At the HSE06 level, an Y dopant on a Hf site (Y_Hf) in o-HfO2 (Pca21) (charge +1, spin 1, about C1 symmetry, nucleus: O with 3 Hf at 2.07 to 2.18 Å, 6.69 Å from the atom with the most spin) (remark: a lower, rearranged state exists; the defect's images may have set the spin's place; the electron may be partly the host's own) shows a ¹⁷O HFC principal value Aii (lowest in magnitude) of 0.23 MHz, a principal component of A(¹⁷O) with the second-largest magnitude of 0.32 MHz, a largest-magnitude principal value of the ¹⁷O hyperfine tensor of -10.4 MHz and a core-polarisation term of the isotropic ¹⁷O HFCC of 2.97 MHz.
According to HSE06, a Ga–Mg defect pair (Ga_Al–Mg_Al) in corundum (Al2O3) (charge +2, spin 3/2, about C1 symmetry, nucleus: O with 3 Al at 1.90 to 1.99 Å, 2.69 Å from the atom with the most spin, the lower in isotropic coupling's size of 2 such) has a ¹⁷O HFC principal value Aii (lowest in magnitude) of 21.3 MHz, a principal component of A(¹⁷O) with the second-largest magnitude of 23.4 MHz, a largest-magnitude principal value of the ¹⁷O hyperfine tensor of -99.0 MHz and a core-polarisation term of the isotropic ¹⁷O HFCC of 34.9 MHz.
According to HSE06, a Hg dopant on a Ga site (Hg_Ga) in beta-Ga2O3 (C2/m) (charge 0, spin 1/2, on the Ga site with 6 O at a mean 2.00 Å, about C1 symmetry, nucleus: O with 2 Ga at 1.82 Å and 1 Hg at 2.10 Å, 2.1 Å from the atom with the most spin) has a ¹⁷O HFC principal value Aii (lowest in magnitude) of -41.8 MHz, a principal component of A(¹⁷O) with the second-largest magnitude of -42.2 MHz, a largest-magnitude principal value of the ¹⁷O hyperfine tensor of -109 MHz and a core-polarisation term of the isotropic ¹⁷O HFCC of 18.1 MHz.